Computed values

1. ordered Mg0.5Zn0.5O (space group P3m1, #156): rigid-ion Morse (force field) energy relative to the Cm phase 0.61 meV atom⁻¹
2. rock-salt SiC (space group Fm-3m): GFN1-xTB (tight binding) energy relative to the Cm phase 158.3 meV atom⁻¹
3. wurtzite SiGe (space group P63mc): DFT-LDA energy relative to the Cm phase 14.56 meV atom⁻¹